Computed values

Calculations on Sr6TaO8 (Fm-3m) (-2% (001) biaxial strain) with DFT-PBEsol yield a calculated band gap of 0.0 eV.
Calculations on Pb6SSe3Te2 (P3m1) with DFT-HSE06 yield a calculated band gap of 0.9 eV.
With optB88-vdW, we obtain for Nb2Mo5 (C2/m) a calculated band gap of 0.0 eV.
Calculations on BeCl2 (Ibam) (on the lattice of BeBr2) with HSE06@PBE yield a calculated band gap of 7.6 eV.
With DFT-r2SCAN, we obtain for Ti3Nb2Mo2 (C2/m) a calculated band gap of 0.0 eV.
With DFT-r2SCAN, we obtain for TiSn3S8 (R-3m) (+2% equibiaxial strain in (11-20), other strain components zero) a calculated band gap of 0.8 eV.
With DFT-r2SCAN, we obtain for BaZrS4 (C2/c) (at the lattice parameters of BaTiS4) a calculated band gap of 2.0 eV.
Calculations on In4SbAs3Sn4S4 (R3m) with DFT-HSE06 yield a calculated band gap of 0.0 eV.
With rev-vdW-DF2, we obtain for In2TiSe3 (P21/m) a calculated band gap of 0.0 eV.
With DD-r2SCANH, we obtain for C2H6Br5SeTa (Cmc21) (-0.8% (100) biaxial strain) a calculated band gap of 3.9 eV.
With HSE12s, we obtain for 1T-PdSe2 (P-3m1) (-2.4% uniaxial strain along [0001]) a calculated band gap of 0.0 eV. Experiment gives PdSe2 (orthorhombic, Pbca) a band gap of 0.4 eV (polycrystal, thermal gap, p-type).
Calculations on K2BaMnV2O8 (P-3m1) (-1% (11-20) biaxial strain) with DFT-r2SCAN yield a calculated band gap of 2.1 eV.
With DFT-r2SCAN, we obtain for TaRuAl (Amm2) a calculated band gap of 0.0 eV.
Calculations on RbPbBi (P63mc) (+3% (11-20) biaxial strain) with GW (G0W0 from HSE06) yield a calculated band gap of 0.5 eV.
Calculations on C14H10N4O4 (P-1) with rVV10 yield a calculated band gap of 2.5 eV.
Calculations on Ba3Sc2Bi4 (C2/m) (+1.5% equibiaxial strain in (100), other strain components zero) with DFT-HSE06 yield a calculated band gap of 0.8 eV.